r2SCAN+rVV10 predicts that Pb2TeBr2 in R-3m has a volume of 34.8 A^3/atom. PBEsol predicts that NbZrN in P4/nmm (remark: doubtful) has an intraband plasma frequency ωp (E ∥ c) of 2.315 eV and a ρ0λ along c of 36.39 10⁻¹⁶ Ω m². PET-OMat-S (machine-learned potential) gives NbNi2Si2 in P4/mbm an enthalpy of formation of -0.47 eV per atom. PET-MAD-S 1.6 (machine-learned potential) predicts that Mg3WAs3 in Cmcm has an enthalpy of formation of -0.05 eV per atom.